formula; system; method; remark; most stable defect charge state at the valence-band edge of 4H-SiC [e]; stable defect charge in the n-type limit (EF = E_CBM) of 4H-SiC [e]
Si vacancy near the interface of SiO2 on 4H-SiC(11-20); 4H-SiC side, 2.3 Å from interface no. 1; TASK; "one site in one model; shallow levels aren't counted; the defect moves or rebonds away from this site; a broken-symmetry spin state"; 2; -3